Calculated properties

Na2Hg2CTe (space group P-6m2, #187) was studied in vdW-DF-cx (remark: doubtful: it relaxed to a cell whose proportions differ from the given one's by over 8%), where its ΔE_f equals 0.57 eV/atom.

Within GGA-PBEsol, ordered CdS0.5Se0.5 (space group P-4m2, #115) is found to have a V/N of 26.5 Å3/atom.

Within PET-OMat-S (machine-learned potential), Co2Pd2Mn (space group R3m, #160) (-1.2% biaxial strain in the (0001) plane) is found to have a V/N of 13.2 Å3/atom.

Within SCAN, Li8VO6 (space group R-3, #148) (+2% biaxial strain in the (0001) plane) is found to have a net magnetic moment μ of 0.07 μB per atom.

ZrGe3O8 (space group P2/m) was studied in GGA-PBEsol, where its ρ equals 5.899 g/cc, its mean nearest-neighbour distance equals 1.917 angstrom, its length of lattice vector a equals 4.530 angstrom, its lattice parameter b equals 2.979 angstrom, its c-axis lattice parameter equals 9.119 angstrom and its cell angle beta (conventional cell) equals 90.32 deg.

VAl (space group P4/mmm, #123) (on the lattice of TiAl) was studied in r²SCAN, where its density of states within about 0.2 eV of the Fermi energy equals 0.775 states/eV per atom, its average electron speed at the Fermi level equals 3.775 10⁵ m/s, its spin polarisation in the vicinity of the Fermi level equals 2.73 % and its highest spin moment of any atom equals 0.201 μ_B.

IrCo (space group R-3m) was studied in AM05 (remark: not the ground state), where its net magnetic moment μ equals 0.72 μB per atom.

Within GGA-PBEsol, CrPt2CoO4 (space group C2/m, #12) (-0.75% biaxial strain in the (001) plane) (remark: doubtful) is found to have a density of states within about 0.2 eV of the Fermi energy of 0.171 states/eV per atom, a spin polarisation in the vicinity of the Fermi level of -7.39 % and a strain energy per atom of 1.651 meV per atom.